First-principles data

initially clean Nb(110) after adsorption of 4.3 O atoms per nm², removal of one surface atom as Nb(g), A = 0.92 nm² per surface cell by r²SCAN+rVV10 (remark: not checked against measurements; an upper bound) → ΔE_rem (minimum over sites found, any ligands supplied by the surface) 7.45 eV
(11-20) face of 4H-SiC, initially bare, after adsorbing 14.9 HF per square nanometre, removal of one surface atom as SiF3(g), A = 1.07 nm² per surface cell by HSE06//r²SCAN+rVV10 (remark: not checked against measurements; a rebuilt layer, which a real surface needn't reach; an upper bound) → ΔE_rem (minimum over sites found, any ligands supplied by the surface) 4.21 eV
initially clean GaAs(110) after adsorption of 8.9 O atoms per nm², removal of one surface atom as Ga(g), A = 1.35 nm² per surface cell by r²SCAN+rVV10 (remark: not checked against measurements; a rebuilt layer, which a real surface needn't reach; an upper bound) → ΔE_rem (minimum over sites found, any ligands supplied by the surface) 5.55 eV